Q: What does r2SCAN meta-GGA give for Ba2CaNpO6 (P2_1/c, monoclinic)?
A: The magnitude of the Np spin magnetic moment with spin-orbit coupling is 0.94 Bohr magnetons and the net spin moment μ_S from a spin-orbit calculation is 0.95 μB per formula unit.

Task: estimate the r2SCAN meta-GGA result for KHgPdF6 (C2, monoclinic).
Answer: magnitude of the Pd spin magnetic moment with spin-orbit coupling 0.61 Bohr magnetons and net spin moment μ_S from a spin-orbit calculation 1.00 μB per formula unit

Task: estimate the r2SCAN meta-GGA result for LiOsO3 (R-3c).
Answer: magnitude of the Os spin magnetic moment with spin-orbit coupling 0.98 Bohr magnetons

Q: What does r2SCAN+rVV10 give for LaScSb (P4/nmm)?
A: The magnitude of the La spin magnetic moment with spin-orbit coupling is 0.21 Bohr magnetons, the magnitude of the Sc spin magnetic moment with spin-orbit coupling is 0.29 Bohr magnetons and the net spin moment μ_S from a spin-orbit calculation is 0.97 μB per formula unit.

Q: What does r2SCAN meta-GGA give for TiPdCuAu (I-4m2, tetragonal)?
A: The magnitude of the Ti spin magnetic moment with spin-orbit coupling is 0.45 Bohr magnetons and the net spin moment μ_S from a spin-orbit calculation is 0.63 μB per formula unit.

Q: What does r2SCAN meta-GGA give for Pd7Pt (Fm-3m, cubic)?
A: The magnitude of the Pd spin magnetic moment with spin-orbit coupling is 0.34 Bohr magnetons, the magnitude of the Pt spin magnetic moment with spin-orbit coupling is 0.32 Bohr magnetons and the net spin moment μ_S from a spin-orbit calculation is 2.56 μB per formula unit.

Task: estimate the r2SCAN+rVV10 result for Eu2TeI2 (P-3m1, trigonal).
Answer: magnitude of the Eu spin magnetic moment with spin-orbit coupling 6.88 Bohr magnetons and net spin moment μ_S from a spin-orbit calculation 13.96 μB per formula unit

Q: What does r2SCAN+U give for Ba2FeOsO6 (R-3m)?
A: The magnitude of the Fe spin magnetic moment with spin-orbit coupling is 3.84 Bohr magnetons, the magnitude of the Os spin magnetic moment with spin-orbit coupling is 1.20 Bohr magnetons and the net spin moment μ_S from a spin-orbit calculation is 2.09 μB per formula unit.

Q: What does r2SCAN+rVV10 give for USCl3 (Imma)?
A: The magnitude of the U spin magnetic moment with spin-orbit coupling is 1.03 Bohr magnetons.

Task: estimate the r2SCAN meta-GGA result for FeBi2 (I4/mcm, tetragonal).
Answer: magnitude of the Fe spin magnetic moment with spin-orbit coupling 2.98 Bohr magnetons

Q: What does r2SCAN+rVV10 give for Tl3CePu2S6 (C2/m, monoclinic)?
A: The magnitude of the Ce spin magnetic moment with spin-orbit coupling is 1.00 Bohr magnetons, the magnitude of the Pu spin magnetic moment with spin-orbit coupling is 4.53 Bohr magnetons and the net spin moment μ_S from a spin-orbit calculation is 10.68 μB per formula unit.

Q: What does r2SCAN+U give for Cs2NpV3F12 (C2/m, monoclinic)?
A: The magnitude of the Np spin magnetic moment with spin-orbit coupling is 3.33 Bohr magnetons, the magnitude of the V spin magnetic moment with spin-orbit coupling is 2.02 Bohr magnetons and the net spin moment μ_S from a spin-orbit calculation is 11.88 μB per formula unit.

Q: What does r2SCAN meta-GGA give for MoMnIr6 (P4/mmm, tetragonal)?
A: The magnitude of the Mo spin magnetic moment with spin-orbit coupling is 0.19 Bohr magnetons, the magnitude of the Mn spin magnetic moment with spin-orbit coupling is 3.70 Bohr magnetons and the net spin moment μ_S from a spin-orbit calculation is 3.68 μB per formula unit.

Q: What does r2SCAN meta-GGA give for K2Pt3PuO12 (R-3m, rhombohedral)?
A: The magnitude of the Pt spin magnetic moment with spin-orbit coupling is 0.24 Bohr magnetons, the magnitude of the Pu spin magnetic moment with spin-orbit coupling is 1.10 Bohr magnetons and the net spin moment μ_S from a spin-orbit calculation is 3.60 μB per formula unit.

Task: estimate the r2SCAN+rVV10 result for CsMnTe2 (C2/m).
Answer: magnitude of the Mn spin magnetic moment with spin-orbit coupling 3.93 Bohr magnetons

Task: estimate the r2SCAN+U result for KPuVBr6 (P-31c, trigonal).
Answer: magnitude of the Pu spin magnetic moment with spin-orbit coupling 4.66 Bohr magnetons, magnitude of the V spin magnetic moment with spin-orbit coupling 2.61 Bohr magnetons and net spin moment μ_S from a spin-orbit calculation 7.86 μB per formula unit

Q: What does r2SCAN+U give for KNa2CeI6 (R3, rhombohedral)?
A: The magnitude of the Ce spin magnetic moment with spin-orbit coupling is 1.02 Bohr magnetons and the net spin moment μ_S from a spin-orbit calculation is 0.99 μB per formula unit.

Task: estimate the r2SCAN meta-GGA result for CoNi4Ir2 (C2/m).
Answer: magnitude of the Co spin magnetic moment with spin-orbit coupling 2.03 Bohr magnetons, magnitude of the Ni spin magnetic moment with spin-orbit coupling 0.78 Bohr magnetons, magnitude of the Ir spin magnetic moment with spin-orbit coupling 0.64 Bohr magnetons and net spin moment μ_S from a spin-orbit calculation 6.12 μB per formula unit

Task: estimate the r2SCAN meta-GGA result for CoPd2Au (P4/mmm).
Answer: magnitude of the Co spin magnetic moment with spin-orbit coupling 2.25 Bohr magnetons, magnitude of the Pd spin magnetic moment with spin-orbit coupling 0.26 Bohr magnetons and net spin moment μ_S from a spin-orbit calculation 2.61 μB per formula unit

Q: What does r2SCAN meta-GGA give for CaEu2UO6 (P21/c)?
A: The magnitude of the Eu spin magnetic moment with spin-orbit coupling is 6.34 Bohr magnetons, the magnitude of the U spin magnetic moment with spin-orbit coupling is 0.75 Bohr magnetons and the net spin moment μ_S from a spin-orbit calculation is 13.90 μB per formula unit.

Q: What does r2SCAN+rVV10 give for AgScNpSe4 (Imma, orthorhombic)?
A: The magnitude of the Np spin magnetic moment with spin-orbit coupling is 2.90 Bohr magnetons.

Task: estimate the r2SCAN meta-GGA result for VFeRuPt (Pmmm, orthorhombic).
Answer: magnitude of the V spin magnetic moment with spin-orbit coupling 1.40 Bohr magnetons, magnitude of the Fe spin magnetic moment with spin-orbit coupling 3.11 Bohr magnetons, magnitude of the Ru spin magnetic moment with spin-orbit coupling 0.87 Bohr magnetons, magnitude of the Pt spin magnetic moment with spin-orbit coupling 0.17 Bohr magnetons and net spin moment μ_S from a spin-orbit calculation 2.49 μB per formula unit

Task: estimate the r2SCAN+rVV10 result for Tl3Pu3SnS8 (R-3m).
Answer: magnitude of the Pu spin magnetic moment with spin-orbit coupling 4.43 Bohr magnetons

Task: estimate the r2SCAN+rVV10 result for PbPu2Cl8 (C2/m, monoclinic).
Answer: magnitude of the Pu spin magnetic moment with spin-orbit coupling 4.50 Bohr magnetons

Q: What does r2SCAN meta-GGA give for KNa3Np2S6 (C2/m, monoclinic)?
A: The magnitude of the Np spin magnetic moment with spin-orbit coupling is 2.70 Bohr magnetons.

Task: estimate the r2SCAN+U result for RaCo(SO4)2 (P-1, triclinic).
Answer: magnitude of the Co spin magnetic moment with spin-orbit coupling 2.63 Bohr magnetons

Q: What does r2SCAN+rVV10 give for CsGdTeS (P-6m2, hexagonal)?
A: The magnitude of the Gd spin magnetic moment with spin-orbit coupling is 6.96 Bohr magnetons.

Task: estimate the r2SCAN meta-GGA result for ZrTiSb (I4/mmm).
Answer: magnitude of the Ti spin magnetic moment with spin-orbit coupling 0.53 Bohr magnetons

Q: What does r2SCAN+U give for CeHg2Co3F12 (C2/m, monoclinic)?
A: The magnitude of the Co spin magnetic moment with spin-orbit coupling is 2.64 Bohr magnetons and the net spin moment μ_S from a spin-orbit calculation is 3.00 μB per formula unit.

Q: What does r2SCAN meta-GGA give for HfTi2Ge (Cmcm, orthorhombic)?
A: The magnitude of the Ti spin magnetic moment with spin-orbit coupling is 0.60 Bohr magnetons.

Q: What does r2SCAN+U give for MgMn2WO6 (P21/c)?
A: The magnitude of the Mn spin magnetic moment with spin-orbit coupling is 4.19 Bohr magnetons.

Q: What does r2SCAN+rVV10 give for CoAt2 (I-42d)?
A: The magnitude of the Co spin magnetic moment with spin-orbit coupling is 2.32 Bohr magnetons.